gaseous ZnMe(CH2SiMe3), name: methyl(trimethylsilylmethyl)zinc by binary-encounter-Bethe (BEB) theory on G0W0 levels//ωB97X-D3(BJ) (remark: not checked against measurements) -> total ionisation cross section σ_ion for 10 eV electrons 0.144 Å², total ionisation cross section σ_ion for 12 eV electrons 0.972 Å², total ionisation cross section σ_ion for 15 eV electrons 3.36 Å², total ionisation cross section σ_ion for 20 eV electrons 8.59 Å², total ionisation cross section σ_ion for 30 eV electrons 15.9 Å², total ionisation cross section σ_ion for 50 eV electrons 21.5 Å²
gaseous SiMe(CF3), name: methyl(trifluoromethyl)silicon by binary-encounter-Bethe (BEB) theory on G0W0 levels//ωB97X-D3(BJ) (remark: not checked against measurements) -> total ionisation cross section σ_ion for 10 eV electrons 0.0768 Å², total ionisation cross section σ_ion for 12 eV electrons 0.445 Å², total ionisation cross section σ_ion for 15 eV electrons 1.14 Å², total ionisation cross section σ_ion for 20 eV electrons 3.11 Å², total ionisation cross section σ_ion for 30 eV electrons 6.61 Å², total ionisation cross section σ_ion for 50 eV electrons 9.90 Å²